Relaxed structures from a DFT study of these cases:
- a 2-atom Pt cluster on bare NiAl(110)
- a single Pt adatom on bare NiAl(110)
- a 3-atom Pt cluster on bare NiAl(110)
- a 4-atom Pt cluster on bare NiAl(110)
- a 5-atom Pt cluster on bare NiAl(110)
- a 6-atom Pt cluster on bare NiAl(110)

They can include metastable forms and reference structures, such as a clean host or a free molecule. Learned potentials proposed many of the starting structures, and made any amorphous part.

A slab (Al32Ni32Pt5), relaxed in r2SCAN+rVV10 with the first 32 atoms held:
69
Lattice="11.4299 0 0 -5.7149 8.0822 0 0 0 24.6" pbc="T T F"
Al 1.429 0 2
Al 4.286 0 2
Al 7.144 0 2
Al 10.001 0 2
Ni 0 2.021 2
Ni 2.858 2.021 2
Ni 5.715 2.021 2
Ni 8.572 2.021 2
Al -1.429 4.041 2
Al 1.429 4.041 2
Al 4.286 4.041 2
Al 7.144 4.041 2
Ni -2.858 6.062 2
Ni 0 6.062 2
Ni 2.858 6.062 2
Ni 5.715 6.062 2
Ni 0 0 4.021
Ni 2.858 0 4.021
Ni 5.715 0 4.021
Ni 8.572 0 4.021
Al -1.429 2.021 4.021
Al 1.429 2.021 4.021
Al 4.286 2.021 4.021
Al 7.144 2.021 4.021
Ni -2.858 4.041 4.021
Ni 0 4.041 4.021
Ni 2.858 4.041 4.021
Ni 5.715 4.041 4.021
Al -4.286 6.062 4.021
Al -1.429 6.062 4.021
Al 1.429 6.062 4.021
Al 4.286 6.062 4.021
Ni 5.758 2.02 5.948
Al 1.379 0.015 5.988
Ni 8.553 2.018 6.018
Ni -0.038 2.056 6.046
Al -1.475 4.047 6.018
Al 4.326 3.982 6.017
Al 7.147 4.052 6.021
Ni 0.016 6.002 6.045
Ni 5.711 6.049 5.997
Ni -2.876 6.104 6.003
Al 1.461 8.044 6.012
Al 4.268 8.068 5.985
Al 4.326 0.022 6.135
Ni 2.866 1.998 6.071
Al 1.446 4.007 6.113
Ni 2.864 5.992 6.058
Ni 2.634 0.053 7.913
Ni 5.755 3.987 7.943
Ni 2.955 7.979 7.941
Ni 5.622 8.076 7.896
Ni 4.529 1.805 8.039
Ni 3.194 3.87 8.03
Ni 8.485 3.903 7.975
Ni -0.206 3.988 7.992
Al -1.575 6.058 8.008
Al 1.31 2.009 8.131
Al 7.113 1.986 8.145
Al 9.923 1.951 8.138
Al 4.361 6.01 8.119
Al 7.044 6.077 8.149
Pt 0.344 7.86 8.201
Al 1.683 5.761 8.31
Pt 1.489 3.689 9.889
Pt -2.91 5.498 9.918
Pt -0.162 5.745 9.933
Pt -1.703 7.999 9.943
Al 3.336 2.202 9.99

A slab (Al32Ni32Pt5), relaxed in RPBE with the first 32 atoms held:
69
Lattice="11.4299 0 0 -5.7149 8.0822 0 0 0 24.6" pbc="T T F"
Al 1.429 0 2
Al 4.286 0 2
Al 7.144 0 2
Al 10.001 0 2
Ni 0 2.021 2
Ni 2.858 2.021 2
Ni 5.715 2.021 2
Ni 8.572 2.021 2
Al -1.429 4.041 2
Al 1.429 4.041 2
Al 4.286 4.041 2
Al 7.144 4.041 2
Ni -2.858 6.062 2
Ni 0 6.062 2
Ni 2.858 6.062 2
Ni 5.715 6.062 2
Ni 0 0 4.021
Ni 2.858 0 4.021
Ni 5.715 0 4.021
Ni 8.572 0 4.021
Al -1.429 2.021 4.021
Al 1.429 2.021 4.021
Al 4.286 2.021 4.021
Al 7.144 2.021 4.021
Ni -2.858 4.041 4.021
Ni 0 4.041 4.021
Ni 2.858 4.041 4.021
Ni 5.715 4.041 4.021
Al -4.286 6.062 4.021
Al -1.429 6.062 4.021
Al 1.429 6.062 4.021
Al 4.286 6.062 4.021
Al 1.429 0.034 6.145
Ni -0.047 2.026 6.133
Ni 2.903 2.026 6.132
Ni 5.746 2.023 6.083
Ni 8.543 2.024 6.084
Al 1.428 4.018 6.105
Al -1.482 4.054 6.078
Al 4.339 4.053 6.078
Al 7.144 4.068 6.082
Ni 0 6.03 6.127
Ni 2.857 6.03 6.128
Al -1.39 8.077 6.077
Al 1.429 8.057 6.082
Al 4.247 8.077 6.076
Ni -2.875 6.099 6.167
Ni 5.731 6.099 6.167
Ni -0.117 3.994 7.992
Ni 2.973 3.992 7.991
Ni 3.058 0.048 8.064
Ni 11.227 0.045 8.061
Ni 5.802 4.108 8.077
Ni 8.486 4.107 8.077
Ni 0.066 8.067 8.072
Ni 2.792 8.067 8.072
Al 1.427 1.994 8.213
Al 7.144 2.037 8.297
Al 1.43 6.026 8.321
Al 4.45 2.032 8.351
Al 9.839 2.032 8.356
Al -1.453 6.085 8.393
Al 4.309 6.084 8.398
Al -4.287 6.19 8.453
Pt 1.426 0.157 10.01
Pt -0.019 2.535 10.144
Pt 2.879 2.528 10.14
Pt -0.01 5.243 10.168
Pt 2.864 5.235 10.169

A slab (Al32Ni32Pt5), relaxed in RPBE with the first 32 atoms held:
69
Lattice="11.4299 0 0 -5.7149 8.0822 0 0 0 24.6" pbc="T T F"
Al 1.429 0 2
Al 4.286 0 2
Al 7.144 0 2
Al 10.001 0 2
Ni 0 2.021 2
Ni 2.858 2.021 2
Ni 5.715 2.021 2
Ni 8.572 2.021 2
Al -1.429 4.041 2
Al 1.429 4.041 2
Al 4.286 4.041 2
Al 7.144 4.041 2
Ni -2.858 6.062 2
Ni 0 6.062 2
Ni 2.858 6.062 2
Ni 5.715 6.062 2
Ni 0 0 4.021
Ni 2.858 0 4.021
Ni 5.715 0 4.021
Ni 8.572 0 4.021
Al -1.429 2.021 4.021
Al 1.429 2.021 4.021
Al 4.286 2.021 4.021
Al 7.144 2.021 4.021
Ni -2.858 4.041 4.021
Ni 0 4.041 4.021
Ni 2.858 4.041 4.021
Ni 5.715 4.041 4.021
Al -4.286 6.062 4.021
Al -1.429 6.062 4.021
Al 1.429 6.062 4.021
Al 4.286 6.062 4.021
Al 7.135 0.022 6.101
Al 10.009 0.022 6.1
Ni 0.028 2.011 6.123
Ni 2.858 2.006 6.085
Ni 5.687 2.011 6.123
Al -1.375 4.037 6.076
Al 7.09 4.037 6.075
Al 1.455 4.05 6.069
Al 4.261 4.05 6.069
Ni -2.857 6.041 6.138
Ni 0.017 6.077 6.143
Ni 2.857 6.098 6.127
Ni 5.698 6.077 6.143
Al -4.268 8.062 6.085
Al -1.447 8.062 6.085
Ni 8.572 2.033 6.17
Ni -2.858 4.06 7.884
Ni 8.573 0.087 8.041
Ni -5.633 8.074 8.049
Ni -0.082 8.073 8.049
Ni 0.167 4.021 8.084
Ni 2.858 4.038 8.064
Ni 5.548 4.021 8.084
Ni -2.857 8.008 8.091
Al 1.485 1.984 8.308
Al 4.231 1.984 8.308
Al -1.344 2.056 8.404
Al 7.059 2.055 8.406
Al 1.406 6.069 8.362
Al 4.31 6.069 8.361
Al -1.4 6.01 8.458
Al 7.115 6.01 8.459
Pt -1.477 4.021 10.04
Pt 7.189 4.022 10.042
Pt 2.859 6.837 10.136
Pt 8.574 1.434 10.287
Pt 8.572 3.277 12.141

A slab (Al32Ni32Pt6), relaxed in r2SCAN+rVV10 with the first 32 atoms held:
70
Lattice="11.4299 0 0 -5.7149 8.0822 0 0 0 24.6" pbc="T T F"
Al 1.429 0 2
Al 4.286 0 2
Al 7.144 0 2
Al 10.001 0 2
Ni 0 2.021 2
Ni 2.858 2.021 2
Ni 5.715 2.021 2
Ni 8.572 2.021 2
Al -1.429 4.041 2
Al 1.429 4.041 2
Al 4.286 4.041 2
Al 7.144 4.041 2
Ni -2.858 6.062 2
Ni 0 6.062 2
Ni 2.858 6.062 2
Ni 5.715 6.062 2
Ni 0 0 4.021
Ni 2.858 0 4.021
Ni 5.715 0 4.021
Ni 8.572 0 4.021
Al -1.429 2.021 4.021
Al 1.429 2.021 4.021
Al 4.286 2.021 4.021
Al 7.144 2.021 4.021
Ni -2.858 4.041 4.021
Ni 0 4.041 4.021
Ni 2.858 4.041 4.021
Ni 5.715 4.041 4.021
Al -4.286 6.062 4.021
Al -1.429 6.062 4.021
Al 1.429 6.062 4.021
Al 4.286 6.062 4.021
Al 4.286 0.009 5.911
Ni -0.002 2.033 6.034
Ni 8.574 2.033 6.034
Al 1.414 4.049 6.033
Al 7.157 4.049 6.033
Al -1.429 4.059 6.02
Al -4.318 8.081 6.014
Al 1.461 8.081 6.014
Al 4.286 8.077 5.976
Ni 2.834 2.038 6.061
Ni 5.738 2.037 6.06
Al 4.286 4.044 6.109
Ni 2.847 6.042 6.083
Ni 5.725 6.042 6.083
Ni -2.858 6.067 6.075
Ni 0 6.067 6.074
Ni -2.773 8.079 7.764
Ni -0.084 8.078 7.763
Ni 8.685 0.031 7.921
Ni 11.317 0.032 7.922
Ni -2.813 4.09 7.947
Ni -0.045 4.091 7.947
Ni 2.672 4.085 8.037
Ni 5.899 4.085 8.037
Al 4.286 2.038 8.081
Al -1.43 2.076 8.144
Al 4.287 6.118 8.134
Al 1.324 1.991 8.186
Al 7.247 1.991 8.187
Al -4.277 6.121 8.255
Al -1.43 6.06 8.343
Al 1.419 6.121 8.256
Pt -4.16 8.075 9.818
Pt 1.302 8.077 9.818
Pt 4.285 4.585 9.935
Pt -1.429 8.05 9.928
Pt 2.861 2.36 10.006
Pt 5.711 2.361 10.007

A slab (Al32Ni32Pt6), relaxed in r2SCAN+rVV10 with the first 32 atoms held:
70
Lattice="11.4299 0 0 -5.7149 8.0822 0 0 0 24.6" pbc="T T F"
Al 1.429 0 2
Al 4.286 0 2
Al 7.144 0 2
Al 10.001 0 2
Ni 0 2.021 2
Ni 2.858 2.021 2
Ni 5.715 2.021 2
Ni 8.572 2.021 2
Al -1.429 4.041 2
Al 1.429 4.041 2
Al 4.286 4.041 2
Al 7.144 4.041 2
Ni -2.858 6.062 2
Ni 0 6.062 2
Ni 2.858 6.062 2
Ni 5.715 6.062 2
Ni 0 0 4.021
Ni 2.858 0 4.021
Ni 5.715 0 4.021
Ni 8.572 0 4.021
Al -1.429 2.021 4.021
Al 1.429 2.021 4.021
Al 4.286 2.021 4.021
Al 7.144 2.021 4.021
Ni -2.858 4.041 4.021
Ni 0 4.041 4.021
Ni 2.858 4.041 4.021
Ni 5.715 4.041 4.021
Al -4.286 6.062 4.021
Al -1.429 6.062 4.021
Al 1.429 6.062 4.021
Al 4.286 6.062 4.021
Al 1.428 0.027 6.036
Al 4.286 0 5.974
Al 10.002 0 5.975
Ni -0.026 2.043 6.046
Ni 2.883 2.043 6.046
Al -1.499 4.041 6.014
Al 1.429 4.042 6.018
Al 4.356 4.041 6.014
Al 7.144 4.041 6.02
Ni -0.026 6.04 6.046
Ni 2.884 6.04 6.046
Al 1.429 8.056 6.038
Ni 5.752 2.006 6.076
Ni 8.536 2.007 6.076
Ni -2.894 6.076 6.075
Ni 5.751 6.075 6.075
Ni 2.969 0.01 7.897
Ni 11.318 0.011 7.899
Ni -0.113 4.042 7.851
Ni 2.971 4.042 7.852
Ni -0.116 8.071 7.898
Ni 2.974 8.071 7.9
Ni 5.821 4.04 7.964
Ni 8.466 4.041 7.964
Al 1.429 2.038 8.06
Al 1.428 6.046 8.059
Al 4.373 2.023 8.223
Al 9.914 2.023 8.223
Al -1.518 6.059 8.222
Al 4.376 6.059 8.223
Al 7.144 1.92 8.315
Al -4.287 6.161 8.316
Pt 1.43 0.319 9.825
Pt 1.428 7.768 9.823
Pt 0.016 2.706 9.954
Pt 2.842 2.706 9.955
Pt 0.015 5.38 9.953
Pt 2.842 5.38 9.953

A slab (Al32Ni32Pt6), relaxed in r2SCAN+rVV10 with the first 32 atoms held:
70
Lattice="11.4299 0 0 -5.7149 8.0822 0 0 0 24.6" pbc="T T F"
Al 1.429 0 2
Al 4.286 0 2
Al 7.144 0 2
Al 10.001 0 2
Ni 0 2.021 2
Ni 2.858 2.021 2
Ni 5.715 2.021 2
Ni 8.572 2.021 2
Al -1.429 4.041 2
Al 1.429 4.041 2
Al 4.286 4.041 2
Al 7.144 4.041 2
Ni -2.858 6.062 2
Ni 0 6.062 2
Ni 2.858 6.062 2
Ni 5.715 6.062 2
Ni 0 0 4.021
Ni 2.858 0 4.021
Ni 5.715 0 4.021
Ni 8.572 0 4.021
Al -1.429 2.021 4.021
Al 1.429 2.021 4.021
Al 4.286 2.021 4.021
Al 7.144 2.021 4.021
Ni -2.858 4.041 4.021
Ni 0 4.041 4.021
Ni 2.858 4.041 4.021
Ni 5.715 4.041 4.021
Al -4.286 6.062 4.021
Al -1.429 6.062 4.021
Al 1.429 6.062 4.021
Al 4.286 6.062 4.021
Al 7.145 0.02 6.035
Ni 5.656 2.024 6.008
Ni 8.613 2.049 6.033
Al 1.464 4.042 5.987
Al 4.238 4.042 5.97
Al 7.13 4.042 5.993
Ni -2.816 6.034 6.033
Ni 5.656 6.059 6.009
Al -4.284 8.064 6.034
Al 10.003 0.021 6.06
Ni 0.016 2.008 6.069
Ni 2.866 1.978 6.062
Al -1.393 4.041 6.108
Ni 0.015 6.075 6.069
Ni 2.866 6.105 6.063
Al -1.427 8.063 6.06
Ni 5.582 4.043 7.83
Ni 2.881 4.043 7.927
Ni 0.012 0.011 7.98
Ni 8.567 0.021 8.006
Al 7.064 2.005 7.951
Ni 0.29 4.042 7.975
Ni 8.423 4.04 7.964
Al 7.066 6.079 7.951
Ni -2.862 8.064 8.004
Ni 0.011 8.073 7.981
Al 1.48 1.988 8.165
Al 4.208 1.956 8.24
Al -1.285 2.082 8.204
Al -1.287 6.002 8.203
Al 1.479 6.097 8.165
Al 4.208 6.13 8.24
Pt -1.387 4.045 9.822
Pt 8.433 1.848 9.856
Pt 5.809 2.689 9.884
Pt 5.81 5.398 9.884
Pt -2.997 6.242 9.858
Pt 7.76 4.044 11.198

A slab (Al32Ni32Pt6), relaxed in RPBE with the first 32 atoms held:
70
Lattice="11.4299 0 0 -5.7149 8.0822 0 0 0 24.6" pbc="T T F"
Al 1.429 0 2
Al 4.286 0 2
Al 7.144 0 2
Al 10.001 0 2
Ni 0 2.021 2
Ni 2.858 2.021 2
Ni 5.715 2.021 2
Ni 8.572 2.021 2
Al -1.429 4.041 2
Al 1.429 4.041 2
Al 4.286 4.041 2
Al 7.144 4.041 2
Ni -2.858 6.062 2
Ni 0 6.062 2
Ni 2.858 6.062 2
Ni 5.715 6.062 2
Ni 0 0 4.021
Ni 2.858 0 4.021
Ni 5.715 0 4.021
Ni 8.572 0 4.021
Al -1.429 2.021 4.021
Al 1.429 2.021 4.021
Al 4.286 2.021 4.021
Al 7.144 2.021 4.021
Ni -2.858 4.041 4.021
Ni 0 4.041 4.021
Ni 2.858 4.041 4.021
Ni 5.715 4.041 4.021
Al -4.286 6.062 4.021
Al -1.429 6.062 4.021
Al 1.429 6.062 4.021
Al 4.286 6.062 4.021
Al 4.286 0 6.044
Al 10.001 0 6.044
Al 1.429 0.029 6.09
Ni -0.022 2.04 6.136
Ni 2.879 2.04 6.136
Ni 5.749 2.008 6.149
Ni 8.539 2.008 6.15
Al -1.488 4.041 6.09
Al 1.429 4.041 6.099
Al 4.345 4.041 6.09
Al 7.144 4.041 6.089
Ni -0.022 6.043 6.135
Ni 2.88 6.043 6.136
Ni -2.891 6.074 6.149
Ni 5.749 6.074 6.149
Al 1.429 8.053 6.092
Ni 2.944 0.013 8.009
Ni 11.343 0.013 8.011
Ni -0.11 4.041 8.001
Ni 2.966 4.042 8.001
Ni -0.089 8.069 8.011
Ni 2.946 8.069 8.011
Ni 5.821 4.04 8.099
Ni 8.466 4.041 8.1
Al 1.429 2.04 8.251
Al 1.428 6.044 8.251
Al 4.375 2.021 8.386
Al 9.912 2.021 8.386
Al -1.519 6.061 8.385
Al 4.376 6.06 8.385
Al 7.144 1.928 8.493
Al -4.286 6.153 8.495
Pt 1.43 0.279 10.049
Pt 1.429 7.807 10.051
Pt -0.013 2.69 10.183
Pt 2.87 2.691 10.184
Pt -0.014 5.395 10.182
Pt 2.871 5.395 10.182

A slab (Al32Ni32Pt6), relaxed in RPBE with the first 32 atoms held:
70
Lattice="11.4299 0 0 -5.7149 8.0822 0 0 0 24.6" pbc="T T F"
Al 1.429 0 2
Al 4.286 0 2
Al 7.144 0 2
Al 10.001 0 2
Ni 0 2.021 2
Ni 2.858 2.021 2
Ni 5.715 2.021 2
Ni 8.572 2.021 2
Al -1.429 4.041 2
Al 1.429 4.041 2
Al 4.286 4.041 2
Al 7.144 4.041 2
Ni -2.858 6.062 2
Ni 0 6.062 2
Ni 2.858 6.062 2
Ni 5.715 6.062 2
Ni 0 0 4.021
Ni 2.858 0 4.021
Ni 5.715 0 4.021
Ni 8.572 0 4.021
Al -1.429 2.021 4.021
Al 1.429 2.021 4.021
Al 4.286 2.021 4.021
Al 7.144 2.021 4.021
Ni -2.858 4.041 4.021
Ni 0 4.041 4.021
Ni 2.858 4.041 4.021
Ni 5.715 4.041 4.021
Al -4.286 6.062 4.021
Al -1.429 6.062 4.021
Al 1.429 6.062 4.021
Al 4.286 6.062 4.021
Al 4.246 4.042 6.046
Al 7.144 0.021 6.113
Al 10.002 0.017 6.134
Ni 0.011 2.006 6.146
Ni 2.867 1.983 6.141
Ni 5.67 2.022 6.099
Ni 8.601 2.041 6.109
Al -1.386 4.041 6.133
Al 1.458 4.042 6.06
Al 7.124 4.042 6.065
Ni -2.829 6.041 6.11
Ni 0.011 6.077 6.146
Ni 2.866 6.1 6.141
Ni 5.67 6.061 6.099
Al -4.286 8.062 6.112
Al -1.428 8.066 6.134
Ni 5.588 4.042 7.982
Ni 8.511 4.04 8.009
Ni 0.005 0.01 8.125
Ni 8.568 0.014 8.145
Al 7.09 2.025 8.141
Ni 0.227 4.041 8.088
Ni 2.868 4.042 8.062
Al 7.092 6.057 8.142
Ni -2.862 8.07 8.144
Ni 0.004 8.073 8.125
Al 1.465 1.994 8.314
Al 1.465 6.09 8.314
Al 4.204 1.964 8.41
Al -1.313 2.076 8.384
Al -1.314 6.006 8.383
Al 4.204 6.12 8.409
Pt 8.433 1.777 10.118
Pt 5.793 2.675 10.11
Pt -1.421 4.043 10.054
Pt 5.793 5.412 10.11
Pt -2.995 6.311 10.12
Pt 7.746 4.044 11.499
